crystal; symmetry; functional; ratio of bulk modulus to shear modulus; longitudinal sound velocity [km/s]; transverse speed of sound [km/s]; Debye sound velocity v_D [km/s]; Debye temperature θ_D [K]; theoretical minimum κ_L [W/(m·K)]
TlAlTe₂; No. 140; r2SCAN+rVV10; 1.69; 2.82; 1.62; 1.80; 171; 0.34